First-principles data

## monoclinic CdPbAsSb (space group Cc)
HSE06 hybrid DFT results
remark: doubtful: it includes the strain energy of another functional's geometry
formation energy: 0.0 eV per atom

## trigonal Ba$_{2}$Ni$_{3}$ (space group P$\bar{3}$m1)
LAK results
remark: doubtful: it includes the strain energy of another functional's geometry
formation energy: 0.1 eV per atom

## monoclinic HfTiN$_{2}$Br$_{2}$ (space group P2/m)
rVV10 results
formation energy: -1.7 eV per atom

## cubic Pt$_{4}$Al$_{7}$Sn (space group P$\bar{4}$3m)
r2SCAN meta-GGA results
formation energy: -0.9 eV per atom